Calculated properties

interstitial H atom near the interface of an Al2O3 layer on Si(001), 1.0 Å into the amorphous Al2O3 from interface 2, the lower (001) face of Si against Al2O3, bonded to 1 O at charge +1, bonded to 1 Si at charge -1 by HISS (remark: one site in one model; shallow levels aren't counted; its depth differs with its charge) => stable charge state at the Si VBM 1 e, stable charge q with the Fermi energy at the bottom of the Si conduction band -1 e
near-interface Si vacancy, HfO2/SiO2 on (001) Si, 3.0 Å into the Si from interface 1, the upper (001) face of Si against SiO2, at a site bonded to 4 Si by TASK (remark: one site in one model; shallow levels aren't counted; a nearby site is lower; a lower state of another sort isn't counted) => stable charge state at the Si VBM 0.00 e, stable charge q with the Fermi energy at the bottom of the Si conduction band -2 e